Computed values

At the DFT-r2SCAN level, Sr6Pd2PtN [P21/c] shows a states at the Fermi level of 0.62 per eV per atom.